amorphous SiO2 with 4.1 Si-CH3 per nm², recoil ejection of Si(CH3)2 from the surface, Si(CH3)2 launched as a whole along the outward normal, its Si having 2 bonds to surface O and lying 2.64 Å below the outermost atom, 1.45 nm² surface cell, T = 0 K
functional: r2SCAN+rVV10 on r2SCAN geometries
remark: not checked against measurements; a learned potential made the glass
E_removal (neutral Si(CH3)2 to infinite separation, unrelaxed): 11.48 eV